Task: estimate the DFT-r2SCAN result for ZnV2Ti2 (space group #139).
Answer: ω_p 2.95 eV, root mean square (RMS) electron velocity on the Fermi surface 2.20 ×10⁵ m/s, resistivity–mean free path product (ρλ) 13.2 ×10⁻¹⁶ Ω m², lowest Drude plasma frequency 2.02 eV, largest intraband plasma frequency 3.32 eV and ρ_0λ along the best axis 10.3 ×10⁻¹⁶ Ω m²

Task: estimate the DFT-r2SCAN result for Zn4Cu (space group #87).
Answer: optical absorption per unit volume of a small spherical particle in water between 400 and 700 nm 8.3 μm²/μm³ and optical absorption per unit volume of a small spherical particle in water between 700 and 1350 nm 2.2 μm²/μm³

Task: estimate the DFT-r2SCAN result for Al4CuLaGe2 (space group #166).
Answer: absorptive part of the interband relative permittivity at 3 eV 17 and absorptive part of the interband relative permittivity at 5 eV 8.1

Q: What does DFT-r2SCAN give for ScZrCu2 (space group Cmcm)?
A: The net magnetic moment μ is 0.12 μB per atom.

Q: What does DFT-r2SCAN give for EuAgSeF (space group P4/nmm)?
A: The stiffness coefficient c11 is 108 GPa, the stiffness coefficient c12 is 40.8 GPa, the stiffness coefficient c13 is 46.8 GPa, the stiffness coefficient c33 is 77.6 GPa, the stiffness coefficient c44 is 29.9 GPa and the stiffness coefficient c66 is 29.7 GPa.

Task: estimate the DFT-r2SCAN result for CoFeV6 (space group #123).
Answer: modulus of elasticity in shear 77.6 GPa, Young's modulus E 201 GPa, Poisson's ratio σ 0.29, density ρ 7.02 g/cc, B 161 GPa and Ranganathan–Ostoja-Starzewski anisotropy index 0.48

Task: estimate the DFT-r2SCAN result for Ta4Zr (space group #87).
Answer: electronic density of states N(E_F) with SO coupling 1.30 per eV per atom and atomization energy per atom with SOC 7.04 eV per atom

Q: What does r2SCAN+rVV10 give for AcIn2RbCl6 (space group #146)?
A: The Bader volume averaged over Rb sites is 28.1 Å3, the Bader volume averaged over In sites is 33.4 Å3, the Bader volume averaged over Ac sites is 25.9 Å3 and the Bader volume averaged over Cl sites is 34.6 Å3.

Q: What does r2SCAN+rVV10 give for Pd2MnTe6 (space group #12)?
A: The net magnetic moment μ is 0.38 μB per atom.

Task: estimate the r2SCAN+rVV10 result for C4H6N4O4 (space group P-1).
Answer: electron band mass 5.60 m₀

Task: estimate the DFT-r2SCAN result for 2-manganese tetraphosphide (space group #2).
Answer: stiffness coefficient c24 6.7 GPa, stiffness coefficient c25 -0.6 GPa, stiffness coefficient c26 -16.8 GPa, stiffness coefficient c34 -23.5 GPa, stiffness coefficient c35 3.7 GPa and stiffness coefficient c36 14.5 GPa

Task: estimate the r2SCAN+rVV10 result for SnHfK2S4 (space group #10).
Answer: m_e*[010] 0.28 m₀, m_e* at 2° from [101] 1.1 m₀ and m_e* at 5° from [10−1] 20 m₀